InAl2NAs2, (11-20) surface slab, ~8 Å thick, indexed on the ordered crystal's axes | HISS | electron affinity: 4.03 eV
Ca5Au2 (space group C2/c) | GGA-PBEsol | formation energy: -0.53 eV/atom
ScZr4N5 (space group I4/m), (110) surface, 20.3 Å film | GGA-PBEsol | surface energy: 2.40 J/m2
Sc2Ag2C (space group R-3m), (11-20) surface, 9.7 Å film | MVS | calculated band gap: 0.00 eV
orthorhombic YCuO3 (space group Pnma), neutral missing O atom (v_O) (next to 1 Cu), 40-atom host supercell | DD-RSH-CAM (remark: doubtful: a hybrid seldom loses a moment, so this one has probably kept a false state from its start) | calculated widest gap near the Fermi level: 1.317 eV | calculated gap between filled and empty levels: 0.661 eV | net spin moment of the cell: 0.000 μB | largest spin moment on one atom: 0.839 μB
monoclinic Ru3Pd2Ni3Ge8 (space group Pm) | DFT-LDA | density of states within about 0.4 eV of the Fermi level: 0.338 states/eV per atom
monoclinic Y4InS2 (space group P21/m), neutral native Y interstitial (Y_i), 28-atom cell, chemical potentials of the pure elements | vdW-DF-cx (remark: doubtful: it includes the strain energy of another functional's geometry) | formation energy: 3.07 eV
θ-TaN (space group P-6m2) | DFT-LDA | density of states within about 0.4 eV of the Fermi level: 0.076 states/eV per atom
Sc2Te3 (space group Fddd), (100) surface, 6.1 Å film | HSEsol (remark: doubtful: it includes the strain energy of another functional's geometry) | surface energy: 0.75 J/m2
orthorhombic iron monoboride (space group Cmcm), Au atom occupying a Fe lattice site (Au_Fe), 1/12 substitution | HSE | density of states within about 0.4 eV of the Fermi level: 0.212 states/eV per atom | spin polarisation near the Fermi level: -25.28 % | net spin moment of the cell: 31.61 μB | largest spin moment on one atom: 3.120 μB
tetragonal UIrSi3 (100) surface (space group I4mm), film thickness 4.1 Å | DFT-LDA | net magnetic moment: 0.36 μB/atom
Sc2IrO6 (space group P42/mnm), (001) surface, 14.0 Å film | r²SCAN | density of states within about 0.2 eV of the Fermi level: 0.722 states/eV per atom
monoclinic Co2Cu5 (space group C2/m) | GGA-PBEsol | density of states within about 0.2 eV of the Fermi level: 0.666 states/eV per atom | spin polarisation near the Fermi level: -49.48 % | largest spin moment on one atom: 1.551 μB
orthorhombic silver sulphide (space group Cmcm), Pt atom occupying an Ag lattice site (Pt_Ag) (6-fold site), 1/16 substitution | optB86b-vdW (remark: doubtful: it includes the strain energy of another functional's geometry) | substitution energy: 0.78 eV
Pd7In, (100) film, about 8 Å thick | GGA-PBEsol | work function: 5.01 eV
In2Si2Te5S, isolated sheet | GW (G0W0@r2SCAN) | calculated band gap: 2.04 eV
orthorhombic AlBP2 (100) surface (space group Pmn21), film thickness 12.1 Å | SCAN+rVV10 | calculated smallest direct gap: 2.005 eV
Ti2RhSi2 (space group P4/mbm), Ga substituting for Si, 1 in 12 | GGA-PBEsol | density of states within about 0.4 eV of the Fermi level: 0.587 states/eV per atom
monoclinic La3Al2Ge4 (space group C2/m) | vdW-DF-cx | density of states within about 0.4 eV of the Fermi level: 0.500 states/eV per atom
orthorhombic BaSn2Te3 (110) surface (space group Pmc21), film thickness 12.3 Å | HSE | electron affinity: 3.98 eV
tetragonal disodium chromate (100) surface (space group I-42m), film thickness 8.3 Å | HSE12s | ionization energy: 8.22 eV
tetragonal CsLiMnTe2 (space group I-4m2), Ga atom occupying a Mn lattice site (Ga_Mn), 1/5 substitution | GGA-PBEsol (remark: not the ground state) | substitution energy: -0.35 eV
trigonal AgZn7Ga4 (space group P-3m1), neutral missing Ga atom (v_Ga) (site 2 of 2), 48-atom cell, chemical potentials of the pure elements | GGA-PBEsol (remark: doubtful: the cell may not be fully relaxed) | formation energy: 0.41 eV
rhombohedral SnGeBi2Te5 (space group R3m), neutral Ge-on-Sn antisite (Ge_Sn), 36-atom host supercell | r2SCAN+rVV10 | mean outward shift of the defect site's first shell of neighbours: -0.104 Å | largest shift of a host atom: 0.104 Å
cubic LaScGa2 (110) surface (space group Fm-3m), film thickness 12.5 Å | r²SCAN | density of states within about 0.2 eV of the Fermi level: 0.662 states/eV per atom
monoclinic tungsten diphosphide, Bi atom occupying a P lattice site (Bi_P) (6-fold site), 1/24 substitution | vdW-DF (remark: doubtful: it includes the strain energy of another functional's geometry) | substitution energy: 3.28 eV
VO2 (space group Cmcm) | PBEsol+SOC | density of states within about 0.4 eV of the Fermi level: 0.453 states/eV per atom | largest spin moment on one atom: 1.643 μB | largest orbital moment on one atom, in size: 0.042 μB
hexagonal BaPd2Al3 (space group P6/mmm) | vdW-DF-C09 | density of states within about 0.4 eV of the Fermi level: 0.609 states/eV per atom
infinite-layer LaNiO2 | r²SCAN | density of states within about 0.4 eV of the Fermi level: 0.131 states/eV per atom | spin polarisation near the Fermi level: 50.84 % | largest spin moment on one atom: 0.941 μB
monoclinic VNiGe (010) surface (space group P21/m), film thickness 10.1 Å | HSEsol+SOC | calculated band gap: 0.00 eV
hexagonal ZrMn6AlSn5 (space group P-6m2), neutral Al-on-Sn antisite (Al_Sn) (site 3 of 4), 39-atom cell, chemical potentials of the pure elements | r²SCAN (remark: doubtful: it includes the strain energy of another functional's geometry) | formation energy: -0.49 eV
Sr2Ni3AuSb4 (space group C222), Si substituting for Sb (site 1 of 3), 1 in 12 | PBEsol+DMFT | largest lasting moment of a d shell in the paramagnet: 0.229 μB | largest instantaneous moment of a d shell: 0.977 μB